DFT results

Formula; System; Method; Remark; log10 of the per-bond transition state theory rate in s⁻¹ at 80 °C in 1 M etchant; log10 of the per-bond transition state theory rate in s⁻¹ at 160 °C in 1 M etchant
aqueous cleavage of the Si-O bond of SiH2(SiH3)-OH (a cluster model of silicon) by acid hydrolysis with H3O⁺; plus 3 explicit H2O, etchant conc. 1 M, proceeding associatively; LC-ωPBE-D3(BJ)/SMD//B3LYP-D4; "this method missed its lab check; the change with temperature is unreliable; probably too high, as the hydronium must stay beside the bond"; 4.0; 4.2